First-principles data

When a film of cubic NbN (100) on rhombohedral GeTe (112̄0) is calculated with r²SCAN+rVV10 with HSE06 band edges (remark: this method failed a lab check: a barrier's change between two metals on one substrate), the electron injection barrier is 0.566 eV.
We ran r²SCAN+rVV10 with HSE06 band edges on a film of YZn (110) on SrCO₃ (001), coincidence cell 4 (remark: this method failed a lab check: a barrier's change between two metals on one substrate) and found that its electron injection barrier is 0.824 eV and its hole injection barrier is 5.58 eV.
We ran r²SCAN with HSE06 band edges on the YAs–InP (001) interface (remark: this method failed a lab check: a barrier's change between two contacts on one III–V crystal; this method failed a lab check: a barrier's change between two nitrides or other such compounds on Si or Ge) and found that its electron injection barrier is -0.322 eV and its hole injection barrier is 1.66 eV.
We ran r²SCAN+rVV10 with HSE06 band edges on monolayer ZrSe₂ in contact with NbSe₂ (remark: this method failed a lab check: a barrier's change between two contacts, against spectra) and found that its electron injection barrier is 0.751 eV and its hole injection barrier is 0.292 eV.
When a film of Al (110) on Lu₂Ti₂O₇ (110) is calculated with r²SCAN+rVV10 with HSE06 band edges (remark: this method failed a lab check: a barrier's change between two metals on one substrate), the electron injection barrier is 0.496 eV and the hole injection barrier is 3.78 eV.
When a film of Cu (111) on Ag₅SbS₄ (010) is calculated with r²SCAN+rVV10 with HSE06 band edges (remark: this method failed a lab check: a barrier's change between two metals on one substrate), the electron injection barrier is 0.938 eV and the hole injection barrier is 0.542 eV.
When a film of HfRu (110) on Ag₂SiO₃ (010) is calculated with r²SCAN+rVV10 with HSE06 band edges (remark: this method failed a lab check: a barrier's change between two metals on one substrate), the electron injection barrier is 0.614 eV and the hole injection barrier is 1.40 eV.
We ran r²SCAN+rVV10 with HSE06 band edges on a film of Zn (101̄0) on CuSbS₂ (001) (remark: this method failed a lab check: a barrier's change between two metals on one substrate) and found that its electron injection barrier is 0.684 eV and its hole injection barrier is 0.956 eV.